Calculated properties

| Compound | Space group | Case | Method | Remark | Result |
|---|---|---|---|---|---|
| tetragonal AuCdRhZn3 | I4/mmm | - | vdW-DF-C09 | doubtful: it includes the strain energy of another functional's geometry | formation energy -0.21 eV per atom |
| In3AlP3As | Amm2 | - | LDA | - | volume 24.2 Å³ per atom |
| tetragonal Bi2SnZn | I-42d | ε_[001] = +0.75%, uniaxial | PBEsol | - | volume 34.2 Å³ per atom |
| orthorhombic CuPt2W | Cmmm | - | HISS | - | volume 14.2 Å³ per atom |